Simulation summary

Calculations on InAl3P2As2 (R3m) (+2% biaxial strain in the (0001) plane, other dimensions held) with GFN1-xTB (tight binding) yield an energy relative to the unstrained cell of 8.293 meV/atom and a mean in-plane stress, positive in tension of 2.813 GPa.

Calculations on zinc-blende CdTe (F-43m) (-0.8% uniaxial strain along [110]) with PBEsol+D3 yield an energy relative to the unstrained cell of 0.253 meV/atom and a uniaxial stress, positive in tension of -0.309 GPa.

With SCAN+rVV10, we obtain for KCsBrI (R3m, #160) (uniaxial [0001] strain of -1%) an energy relative to the unstrained cell of 0.163 meV/atom and a uniaxial stress, positive in tension of -0.095 GPa.

Calculations on chalcopyrite SnCdAs2 (uniaxial [110] strain of +3%) with SG4 yield an energy relative to the unstrained cell of 4.606 meV/atom and a uniaxial stress, positive in tension of 1.789 GPa.

Calculations on SrSnO3 (Imma) (+2.25% shear strain between [001] and [100]) with r2SCAN yield an energy relative to the unstrained cell of 1.068 meV/atom and a shear stress of 1.180 GPa.

With PBEsol, we obtain for Zn2MgS2Se (P3m1, #156) (-0.5% biaxial strain parallel to (0001)) an energy relative to the unstrained cell of 0.506 meV/atom and a mean in-plane stress, positive in tension of -0.641 GPa.

Calculations on Pd2Ti2GeSi (R3m, #160) (+2.4% biaxial strain parallel to (0001)) with PET-OMat-S (machine-learned potential) yield an energy relative to the unstrained cell of 15.89 meV/atom and a mean in-plane stress, positive in tension of 5.820 GPa.

With HSE06, we obtain for φ-In2Ag (-2% biaxial strain parallel to (001)) (remark: doubtful: the k-mesh, or the interpolation on it, may be too coarse) an energy relative to the unstrained cell of 3.308 meV/atom.

Calculations on ordered Ga0.5Al0.5As (P3m1, #156) (+0.5% biaxial strain parallel to (0001)) with r2SCAN yield an energy relative to the unstrained cell of 0.577 meV/atom and a mean in-plane stress, positive in tension of 0.863 GPa.

With r²SCAN+D3(BJ)-ATM, we obtain for Al3InPAs3 (Pmm2, #25) (uniaxial [010] strain of -2%) an energy relative to the unstrained cell of 3.362 meV/atom and a uniaxial stress, positive in tension of -2.330 GPa.

With PBEsol, we obtain for ZnCaLi2Rb2Se4 (C222, #21) (+2.25% shear deformation between [010] and [001]) an energy relative to the unstrained cell of 0.256 meV/atom and a shear stress of 0.137 GPa.

Calculations on VTlK2Se4 (I-42m, #121) (uniaxial [001] strain of +2%) with PET-OMat-S+D3(BJ) (machine-learned potential) yield an energy relative to the unstrained cell of 1.756 meV/atom and a uniaxial stress, positive in tension of 0.953 GPa.

With r²SCAN+D3(BJ), we obtain for t-Se (-2.25% biaxial strain parallel to (10-10), zero out-of-plane strain) an energy relative to the unstrained cell of 6.640 meV/atom and a mean in-plane stress, positive in tension of -1.818 GPa.

With rVV10, we obtain for TlWOBr4 (C2/m, #12) (+1.6% biaxial strain parallel to (100), zero out-of-plane strain) (remark: doubtful: two programs disagree under rVV10) an energy relative to the unstrained cell of 6.080 meV/atom.

With PBEsol, we obtain for KLaS2 (R-3m) (-3% uniaxial strain along [1-100]) an energy relative to the unstrained cell of 5.364 meV/atom and a uniaxial stress, positive in tension of -1.982 GPa.

With r2SCAN, we obtain for ZnBeSeTe (R3m, #160) (uniaxial [1-100] strain of +3%) an energy relative to the unstrained cell of 5.783 meV/atom and a uniaxial stress, positive in tension of 2.726 GPa.

Calculations on Si3Ge7 (R3m) (-1% biaxial strain in the (0001) plane) with r2SCAN yield an energy relative to the unstrained cell of 2.762 meV/atom and a mean in-plane stress, positive in tension of -2.055 GPa.

With PET-OMAD-S (machine-learned potential), we obtain for AuTa4 (I4/m, #87) (+1% biaxial strain parallel to (110)) an energy relative to the unstrained cell of 2.418 meV/atom and a mean in-plane stress, positive in tension of 2.189 GPa.

With MACE-MPA-0 (machine-learned potential), we obtain for Al2BAs3 (P3m1, #156) (+2% biaxial strain parallel to (0001)) an energy relative to the unstrained cell of 7.949 meV/atom and a mean in-plane stress, positive in tension of 3.073 GPa.

Calculations on macedonite (TiPbO3) (+2% [100] uniaxial strain, lateral dimensions fixed) with r2SCAN yield an energy relative to the unstrained cell of 3.457 meV/atom and a uniaxial stress, positive in tension of 4.075 GPa.

Calculations on Sb3AlNAs3 (Cm) (-3% biaxial strain in the (001) plane) with LDA yield an energy relative to the unstrained cell of 10.66 meV/atom and a mean in-plane stress, positive in tension of -2.496 GPa.

Calculations on ZrTi2S4Se2 (P3m1, #156) (+1% biaxial strain parallel to (0001), zero out-of-plane strain) with r²SCAN+D3(BJ) yield an energy relative to the unstrained cell of 2.021 meV/atom and a mean in-plane stress, positive in tension of 1.568 GPa.

With PBEsol, we obtain for AlIn2P2As (P3m1, #156) (-4.5% biaxial strain parallel to (0001)) an energy relative to the unstrained cell of 48.33 meV/atom and a mean in-plane stress, positive in tension of -7.351 GPa.

Calculations on Zn4Cd2S3Se3 (P3m1, #156) (+1% biaxial strain parallel to (10-10), zero out-of-plane strain) with r2SCAN yield an energy relative to the unstrained cell of 2.135 meV/atom and a mean in-plane stress, positive in tension of 1.452 GPa.

Calculations on MgCsRbBrCl3 (I4mm, #107) (+2% biaxial strain parallel to (001)) with PET-OMAD-S (machine-learned potential) yield an energy relative to the unstrained cell of 3.261 meV/atom and a mean in-plane stress, positive in tension of 0.816 GPa.

Calculations on Rb4I3BrF4 (Amm2, #38) (uniaxial [001] strain of +1.5%) with PBEsol yield an energy relative to the unstrained cell of 0.958 meV/atom and a uniaxial stress, positive in tension of 0.689 GPa.

Calculations on ZnHgSeTe (P3m1) (+3% biaxial strain in the (001) plane) with PET-OMAD-S (machine-learned potential) yield an energy relative to the unstrained cell of 13.16 meV/atom and a mean in-plane stress, positive in tension of 2.351 GPa.

Calculations on K2NiF4-type Ca2SiO4 (I4/mmm) (+2.4% uniaxial strain along [110], other dimensions held) with MACE-MPA-0+D3(BJ) (machine-learned potential) yield an energy relative to the unstrained cell of 6.263 meV/atom and a uniaxial stress, positive in tension of 7.536 GPa.

Calculations on gamma-Si3N4 (Fd-3m, #227) (+1.8% shear deformation between [001] and [110]) with MACE-MPA-0 (machine-learned potential) yield an energy relative to the unstrained cell of 2.987 meV/atom and a shear stress of 6.242 GPa.

Calculations on Al2ZnO4 spinel (Fd-3m, #227) (-2.25% [111] uniaxial strain, lateral dimensions fixed) with PBEsol yield an energy relative to the unstrained cell of 5.920 meV/atom and a uniaxial stress, positive in tension of -9.009 GPa.

With LDA, we obtain for Cd2Pb2S3Te (Pm, #6) (+4.5% [010] uniaxial strain, lateral dimensions fixed) an energy relative to the unstrained cell of 10.00 meV/atom and a uniaxial stress, positive in tension of 2.469 GPa.

Calculations on InAsS (P2_1/m, #11) (+2.4% [100] uniaxial strain, lateral dimensions fixed) with BEEF-vdW yield an energy relative to the unstrained cell of 0.951 meV/atom and a uniaxial stress, positive in tension of 0.572 GPa.